First-principles data

1. TbCuSb2 [P4/nmm]: r²SCAN occupation n_5d per Tb atom 2.3, mean energy of the filled terbium 5d states measured from the Fermi level -2.87 eV, occupation n_3d per Cu atom 9.8, mean energy of the filled copper 3d states measured from the Fermi level -3.24 eV, occupation n_5s per Sb atom 1.6, mean energy of the filled antimony 5s states measured from the Fermi level -9.69 eV
2. triclinic C8H8O2 [P-1, no. 2]: r2SCAN+rVV10 occupation n_2p per C atom 2.7, C 2p-band center vs. VBM (occupied states) -4.31 eV, occupation n_1s per H atom 0.7, H 1s-band center vs. VBM (occupied states) -5.18 eV, occupation n_2p per O atom 4.6, O 2p-band center vs. VBM (occupied states) -4.09 eV
3. orthorhombic Cs2LiHgBr5 [Cmc21, no. 36]: r2SCAN+rVV10 occupation n_5p per Cs atom 6.0, Cs 5p-band center vs. VBM (occupied states) -6.41 eV, occupation n_5d per Hg atom 10, Hg 5d-band center vs. VBM (occupied states) -5.31 eV, occupation n_4p per Br atom 5.7, Br 4p-band center vs. VBM (occupied states) -0.99 eV
4. tetragonal Hf2Pt [I4/mmm, no. 139]: r²SCAN occupation n_5d per Hf atom 3.0, mean energy of the filled hafnium 5d states measured from the Fermi level -2.15 eV, occupation n_5d per Pt atom 8.9, mean energy of the filled platinum 5d states measured from the Fermi level -4.13 eV